compound & space group & system & method & remark & result \\
\hline
trigonal YAl2Si2 & P-3m1 & geometry optimized at the r²SCAN level & PBEsol + Boltzmann transport with a constant mean free path & the same calculation in r2SCAN missed its lab check; so anisotropic that a polycrystal's value can lie far from the mean & ordinary weak-field Hall coefficient at 295 K (negative if electron-like) (field along a) -7.22 ×10⁻¹⁰ m³/C; ordinary weak-field Hall coefficient at 295 K (negative if electron-like) (field along c) -2.05 ×10⁻¹⁰ m³/C; ordinary weak-field Hall coefficient at 295 K (negative if electron-like) (averaged over directions) -5.50 ×10⁻¹⁰ m³/C \\
orthorhombic Ca2In & Pnma & structure optimized with r2SCAN, axes chosen so that c > a > b & r2SCAN + Boltzmann transport with a constant relaxation time & this method missed its lab check on Hall coefficients for a constant mean free path & ordinary weak-field Hall coefficient at 295 K (negative if electron-like) (field along a) -12.6 ×10⁻¹⁰ m³/C; ordinary weak-field Hall coefficient at 295 K (negative if electron-like) (field along b) -7.52 ×10⁻¹⁰ m³/C; ordinary weak-field Hall coefficient at 295 K (negative if electron-like) (field along c) -11.6 ×10⁻¹⁰ m³/C; ordinary weak-field Hall coefficient at 295 K (negative if electron-like) (averaged over directions) -10.6 ×10⁻¹⁰ m³/C \\
monoclinic Nb7As4 & C2/m & r2SCAN-optimized geometry with lattice parameters b < c < a & HSE06 + Boltzmann transport with a constant mean free path & the same calculation in r2SCAN missed its lab check; a component's sign depends on the scattering that is assumed & ordinary weak-field Hall coefficient at 295 K (negative if electron-like) (averaged over directions) -0.638 ×10⁻¹⁰ m³/C \\
Hf2Pt3 & I4/mmm & r2SCAN structure & HSE06 + Boltzmann transport with a constant relaxation time & the same calculation in r2SCAN missed its lab check on Hall coefficients for a constant mean free path; the lattice has imaginary phonons at 295 K in one or more functionals; a component's sign depends on the scattering that is assumed & ordinary weak-field Hall coefficient at 295 K (negative if electron-like) (field along a) 0.762 ×10⁻¹⁰ m³/C; ordinary weak-field Hall coefficient at 295 K (negative if electron-like) (field along c) 0.208 ×10⁻¹⁰ m³/C; ordinary weak-field Hall coefficient at 295 K (negative if electron-like) (averaged over directions) 0.578 ×10⁻¹⁰ m³/C \\
La3Cu4P4O2 & I4/mmm & r2SCAN structure & r2SCAN + Boltzmann transport with a constant relaxation time & this method missed its lab check on Hall coefficients for a constant mean free path; a component's sign depends on the scattering that is assumed; may not be converged; so anisotropic that a polycrystal's value can lie far from the mean & ordinary weak-field Hall coefficient at 295 K (negative if electron-like) (field along a) 5.90 ×10⁻¹⁰ m³/C; ordinary weak-field Hall coefficient at 295 K (negative if electron-like) (field along c) -1.48 ×10⁻¹⁰ m³/C; ordinary weak-field Hall coefficient at 295 K (negative if electron-like) (averaged over directions) 3.44 ×10⁻¹⁰ m³/C \\
CuSe2 & Pnnm & r2SCAN structure, axes c < a < b & HSE06 + Boltzmann transport with a constant mean free path & the same calculation in r2SCAN missed its lab check & ordinary weak-field Hall coefficient at 295 K (negative if electron-like) (field along a) 1.28 ×10⁻¹⁰ m³/C; ordinary weak-field Hall coefficient at 295 K (negative if electron-like) (field along b) 1.78 ×10⁻¹⁰ m³/C; ordinary weak-field Hall coefficient at 295 K (negative if electron-like) (field along c) 3.44 ×10⁻¹⁰ m³/C; ordinary weak-field Hall coefficient at 295 K (negative if electron-like) (averaged over directions) 2.17 ×10⁻¹⁰ m³/C \\
orthorhombic LiIr3 & Imm2 & cell edges ordered a < c < b & r2SCAN + Boltzmann transport with electron-phonon scattering & this method missed its lab check on Hall coefficients for a constant mean free path & ordinary weak-field Hall coefficient at 295 K (negative if electron-like) (field along a) 2.60 ×10⁻¹⁰ m³/C; ordinary weak-field Hall coefficient at 295 K (negative if electron-like) (field along b) 1.37 ×10⁻¹⁰ m³/C; ordinary weak-field Hall coefficient at 295 K (negative if electron-like) (field along c) 2.89 ×10⁻¹⁰ m³/C; ordinary weak-field Hall coefficient at 295 K (negative if electron-like) (averaged over directions) 2.29 ×10⁻¹⁰ m³/C; phonon-limited Hall mobility at 295 K (from the means over directions) 16 cm²/(V s) \\
LiAuSn & P63/mmc & r2SCAN structure & r2SCAN with spin–orbit coupling + Boltzmann transport with a constant mean free path & the same calculation in r2SCAN missed its lab check & ordinary weak-field Hall coefficient at 295 K (negative if electron-like) (field along a) 0.469 ×10⁻¹⁰ m³/C; ordinary weak-field Hall coefficient at 295 K (negative if electron-like) (field along c) 5.24 ×10⁻¹⁰ m³/C; ordinary weak-field Hall coefficient at 295 K (negative if electron-like) (averaged over directions) 2.06 ×10⁻¹⁰ m³/C \\
orthorhombic Sc9Ni5Ge8 & Immm & relaxed using the r2SCAN functional, a the shortest axis and c the longest & HSE06 + Boltzmann transport with a constant relaxation time & the same calculation in r2SCAN missed its lab check on Hall coefficients for a constant mean free path; a component's sign depends on the scattering that is assumed; may not be converged; so anisotropic that a polycrystal's value can lie far from the mean & ordinary weak-field Hall coefficient at 295 K (negative if electron-like) (field along a) -4.87 ×10⁻¹⁰ m³/C; ordinary weak-field Hall coefficient at 295 K (negative if electron-like) (field along b) 0.325 ×10⁻¹⁰ m³/C; ordinary weak-field Hall coefficient at 295 K (negative if electron-like) (field along c) -0.167 ×10⁻¹⁰ m³/C; ordinary weak-field Hall coefficient at 295 K (negative if electron-like) (averaged over directions) -1.57 ×10⁻¹⁰ m³/C \\
L21 LuAu2In & - & geometry optimized at the r²SCAN level & r2SCAN + Boltzmann transport with a constant relaxation time & this method missed its lab check on Hall coefficients for a constant mean free path; the mean Hall coefficient's sign depends on the scattering that is assumed & ordinary weak-field Hall coefficient at 295 K (negative if electron-like) -0.136 ×10⁻¹⁰ m³/C \\
orthorhombic K2Au3 & Immm & relaxed using the r2SCAN functional, a the shortest axis and c the longest & PBEsol + Boltzmann transport with a constant mean free path & the same calculation in r2SCAN missed its lab check; a component's sign depends on the scattering that is assumed; so anisotropic that a polycrystal's value can lie far from the mean & ordinary weak-field Hall coefficient at 295 K (negative if electron-like) (field along a) -5.01 ×10⁻¹⁰ m³/C; ordinary weak-field Hall coefficient at 295 K (negative if electron-like) (field along b) -6.05 ×10⁻¹⁰ m³/C; ordinary weak-field Hall coefficient at 295 K (negative if electron-like) (field along c) 0.586 ×10⁻¹⁰ m³/C; ordinary weak-field Hall coefficient at 295 K (negative if electron-like) (averaged over directions) -3.49 ×10⁻¹⁰ m³/C \\
L12 TiIr3 & Pm-3m & geometry optimized at the r²SCAN level & HSE06 + Boltzmann transport with a constant relaxation time & the same calculation in r2SCAN missed its lab check on Hall coefficients for a constant mean free path & ordinary weak-field Hall coefficient at 295 K (negative if electron-like) 2.59 ×10⁻¹⁰ m³/C \\